Calculations on YCrO3 (Pnma) (no spin) with PBE yield a mean atomic volume of 10.8 Å^3/atom.